Simulation summary

DFT-r2SCAN gives the (115) surface of WMo2 (Fmmm) a work function φ of 4.4 eV.
DFT-r2SCAN predicts that ordered Mg0.5Cd0.5Ag (No. 225) has a bulk modulus B0 of 81 GPa.